Computed values

LAK on r2SCAN geometries gives an O atom (bonded to 4 In; 2.74 Å from the defect) at an O vacancy holding one H (charge -1; as H on metal; the missing O was bonded to 1 In, 1 Ga and 1 Zn; nearest metals In at 1.8 Å, Zn at 1.9 Å, Ga at 2.1 Å, In at 2.7 Å and In at 3.5 Å) in amorphous InGaZnO4 (remark: such values missed their lab check; a learned potential made the glass; it may ionize in a larger cell; metals trap two of the electrons, and in HSE06 such forms are almost never as stable as charge +1) an electric quadrupole coupling constant C_Q of the O-17 nucleus of 2.75 MHz.